## rhombohedral Nb2VWC3(11-20) slab [R3m, #160], 4.6-Å-thick slab
r2SCAN+SOC results
work function: 3.83 eV

## orthorhombic Pt3Ni(110) slab [Pmmm, #47], 6.6-Å-thick slab
DFT (PBEsol) results
work function: 5.70 eV

## tetragonal Hf2Ir(100) slab [I4/mmm, #139], 4.9-Å-thick slab
DFT (r2SCAN) results
work function: 4.06 eV

## tetragonal BaCaZn(110) slab [P4/mmm, #123], 10.9-Å-thick slab
SOGGA results
work function: 2.59 eV

## trigonal PdNi3GeSi(11-20) slab [P3m1, #156], 7.9-Å-thick slab
AM05 results
work function: 4.71 eV

## orthorhombic BaCuSnSb(001) slab [Cmcm, #63], 12.0-Å-thick slab
HISS results
work function: 3.59 eV

## tetragonal Ta5Mn4Rh(101) slab [P4/mmm, #123], 11.8-Å-thick slab
r2SCAN+rVV10 results
work function: 4.11 eV

## tetragonal HfZr2TiN4(110) slab [P4mm, #99], 11.2-Å-thick slab
DFT (PBEsol) results
work function: 2.46 eV

## hexagonal Si3C(11-20) slab [P-6m2, #187], 5.1-Å-thick slab
DFT (r2SCAN) results
work function: 5.12 eV

## Ge4C [C2/m], (110) surface, 3.6 Å film
DFT (PBEsol) results
work function: 4.62 eV

## rhombohedral Ta3Nb4Co6(10-11) slab [R-3m, #166], 8.4-Å-thick slab
HISS results
work function: 4.17 eV

## monoclinic PtNiZn3(110) slab [C2/c, #15], 8.2-Å-thick slab
vdW-DF3-opt2 results
work function: 4.74 eV

## tetragonal Y4InSe3(100) slab [I4/mmm, #139], 5.8-Å-thick slab
hybrid DFT (HSE06) results
work function: 3.32 eV

## trigonal Ag5Cu4(10-10) slab [P-3m1, #164], 9.6-Å-thick slab
GAM results
work function: 4.11 eV

## orthorhombic Fe2Rh2Pt5(001) slab [Fmmm, #69], 11.5-Å-thick slab
DFT (PBEsol) results
work function: 5.35 eV

## rhombohedral Ta5Nb2Ni6(10-11) slab [R-3m, #166], 8.3-Å-thick slab
DFT (r2SCAN) results
work function: 4.32 eV

## cubic MgAuIn(110) slab [F-43m, #216], 11.4-Å-thick slab
hybrid DFT (HSE06) results
work function: 4.04 eV

## monoclinic PdAuBi4(010) slab [P21/c, #14], 6.8-Å-thick slab
DFT (r2SCAN) results
work function: 4.21 eV

## hexagonal Cr4AuGeC2(11-20) slab [P-6m2, #187], 7.2-Å-thick slab
DFT (PBEsol) results
work function: 4.44 eV

## Hf3TaMn4 [P4/mmm], (110) surface, 4.4 Å film
DFT (PBEsol) results
work function: 4.16 eV

## rhombohedral Ir3Co2(10-11) slab [R-3m, #166], 4.6-Å-thick slab
DFT (PBEsol) results
work function: 5.14 eV

## CaRuCoSi2 [I-4m2], (100) surface, 10.0 Å film
WC results
work function: 3.89 eV

## TaNb5Mo6 [Immm], (001) surface, 20.3 Å film
DFT (r2SCAN) results
work function: 4.50 eV

## Hf2TaSi2 [P4/mbm], (100) surface, 16.9 Å film
r2SCAN+rVV10 results
work function: 4.06 eV

## tetragonal BaYIn2(110) slab [P4/mmm, #123], 5.5-Å-thick slab
GAM results
work function: 2.95 eV

## tetragonal Hf4NbN4(001) slab [I4/m, #87], 4.5-Å-thick slab
hybrid DFT (HSE06) results
work function: 2.75 eV

## orthorhombic AuAl(010) slab [Pnma, #62], 5.3-Å-thick slab
LDA+SOC results
work function: 4.38 eV

## tetragonal Pt8Al(100) slab [I4/mmm, #139], 8.3-Å-thick slab
hybrid DFT (HSE06) results
work function: 5.21 eV

## orthorhombic In2Al(010) slab [Fddd, #70], 7.2-Å-thick slab
DFT (PBEsol) results
work function: 4.11 eV

## cubic Pd2AgSb(110) slab [Fm-3m, #225], 6.8-Å-thick slab
DFT (LDA) results
work function: 5.06 eV

## tetragonal Ba2SrIn(100) slab [I-4, #82], 14.1-Å-thick slab
hybrid DFT (HSE06) results
work function: 2.33 eV

## Sr2MgZn [R3m], (11-20) surface, 7.1 Å film
v2-sregTM results
work function: 2.97 eV